First-principles data

[r²SCAN+rVV10] (2×1)-reconstructed Ge(100) surface with each dimer atom capped by a single H, band of the N-C stretch of CH3 bonded to N (mixed with the skeletal bend at Hf bonded to Ge and three N; N-C stretch of CH2 bonded to C and N; the higher in wavenumber of 2 such; one mode per cell) at the reacting site after the step Ge-H* + Hf(NEtMe)4 → Ge-Hf(NEtMe)3* + HNEtMe, 1.3 nm² supercell (remark: not checked against measurements; this method's intensities are noisy on Si and Ge, and weak ones by twofold or more; the product may have lower forms): infrared intensity (per cell, field normal to the surface) = 5.2 km/mol
[DFT-PBEsol] clean Si(111)-2×2 with adatoms, band of the Si-H stretch of SiH bonded to four Si (one mode per cell) at the reacting site after the step SnH4(g) → SnH3* + H* (at an adatom and the nearest rest atom (bare Si and bare Si)), 1.5 nm² cell (remark: not checked against measurements; the product may have lower forms; rough, from few k-points): infrared intensity (per cell, summed over both in-plane directions) = 0.7 km/mol
[DFT-PBEsol] (101) surface of α-cristobalite SiO2 with 4.9 NH2 groups per nm², band of the Hf-N stretch of N bonded to two C and Hf (mixed with the rock of CH3 bonded to C; rock of CH3 bonded to N; 2 modes per cell) at the reacting site after the step N-H* + Hf(NEtMe)4 → N-Hf(NEtMe)3* + HNEtMe, 1.6 nm² supercell (remark: not checked against measurements; one of several forms of this termination; the product may have lower forms): infrared intensity (per cell, field normal to the surface) = 6.3 km/mol
[rev-vdW-DF2] hydroxylated monoclinic HfO2(-111) with terminal and bridging OH densities of 2.3 and 2.3 nm⁻² respectively, band of the Hf-O stretch of OH bonded to Hf (one mode per cell) at the reacting site before the step O-H* + WF6 → O-WF5* + HF, 1.3 nm² supercell (remark: not checked against measurements; less sure, as it couples to atoms that were held): infrared intensity (per cell, field normal to the surface) = 25 km/mol
[DFT-PBEsol] hydroxylated α-Al2O3(0001), with 15.3 bridging OH per nm², band of the rock of CH3 bonded to Si (mixed with the bend of OH bonded to two Al; the highest in wavenumber of 3 such; 3 modes per cell) at the reacting site after the step O-H* + SiMe3Cl → O-SiMe3* + HCl, 1.4 nm² cell (remark: not checked against measurements; the product may have lower forms; rough, from few k-points): infrared intensity (per cell, summed over both in-plane directions) = 250 km/mol
[r²SCAN+rVV10] β-Si3N4(0001) surface terminated with 6.0 NH2 and 6.0 NH per nm², band of the scissor of NH2 bonded to Si (2 modes per cell) at the reacting site before the step N-H* + SiMe3Cl → N-SiMe2Cl* + CH4, 1.5 nm² supercell (remark: not checked against measurements): infrared intensity (per cell, field normal to the surface) = 60 km/mol
[r²SCAN+rVV10] NH2/H-terminated AlN(10-10) (one NH2 on each surface Al, one H on each surface N), band of the umbrella of CH3 bonded to N (mixed with the antisymmetric deformation of CH3 bonded to N; 6 modes per cell) at the reacting site after the step N-H* + Hf(NMe2)4 → N-Hf(NMe2)3* + HNMe2, 0.9 nm² supercell (remark: not checked against measurements; noisy force constants; the product may have lower forms): infrared intensity (per cell, field normal to the surface) = 0.9 km/mol
[r²SCAN+rVV10] hydroxyl-terminated bixbyite In2O3(111) with 3.4 bridging OH groups per square nanometer, band of the symmetric Mo-O stretch of O bonded to In and Mo (mixed with the skeletal bend at In bonded to six O; one mode per cell) at the reacting site after the step O-H* + MoO2Cl2 → O-MoO2Cl* + HCl, 1.8 nm² supercell (remark: not checked against measurements; the product may have lower forms): infrared intensity (per cell, field normal to the surface) = 90 km/mol
[rev-vdW-DF2] 4H-SiC(0001) slab with one H adsorbed on every first-layer Si atom, band of the rock of CH3 bonded to Si (the 3rd highest in wavenumber of 3 such; one mode per cell) at the reacting site after the step Si-H* + SiMe3(NMe2) → Si-SiMe3* + HNMe2, 1.0 nm² supercell (remark: not checked against measurements; the product may have lower forms): infrared intensity (per cell, field normal to the surface) = 0.1 km/mol
[DFT-PBEsol] diamond(111) with each topmost C atom bonded to one H atom, band of the bend of CH bonded to three C (mixed with the motion of the slab's own bonds; 10 modes per cell) at the reacting site before the step C-H* + MoO2Cl2 → C-MoO2Cl* + HCl, 0.9 nm² supercell (remark: not checked against measurements; rough, from few k-points): infrared intensity (per cell, summed over both in-plane directions) = 3.0 km/mol
[r²SCAN+rVV10] clean Si0.75Ge0.25(001)-2×1, band of the Si-Si stretch of SiH bonded to two Cl and Si (mixed with the motion of the slab's own bonds; symmetric Si-Cl stretch of Cl bonded to Si; one mode per cell) at the reacting site after the step SiH2Cl2(g) → SiHCl2* + H* (at the two atoms of one dimer (bare Si and bare Si)), 2.4 nm² supercell (remark: not checked against measurements; this method's intensities are noisy on Si and Ge, and weak ones by twofold or more; the product may have lower forms): infrared intensity (per cell, field normal to the surface) = 5.6 km/mol
[rev-vdW-DF2] bare Al(111), band of the antisymmetric Hf-Cl stretch of Cl bonded to Hf (2 modes per cell) at the reacting site after the step HfCl4 → HfCl3* + Cl*, 1.1 nm² cell (remark: not checked against measurements; the product may have lower forms): infrared intensity (per cell, field normal to the surface) = 0.9 km/mol